PBEsol run on VScSb in I4/mmm finished: formation energy per atom = -0.6 eV/atom
PBEsol run on Pb4Cd2Se3S3 in P1 finished: volume per atom = 25 Å^3/atom